First-principles data

| Compound | Case | Method | W-F distance (center to ligand) [Å] | W-O distance [Å] | Smallest F-W-F angle [degrees] | Largest F-W-F angle [degrees] | Smallest F-W-O angle [degrees] | Largest F-W-O angle [degrees] |
|---|---|---|---|---|---|---|---|---|
| gaseous WF6(thf) | name: hexafluoro(tetrahydrofuran)tungsten | ωB97X-D3(BJ) | 1.863 | 2.249 | 76 | 149 | 74 | 142 |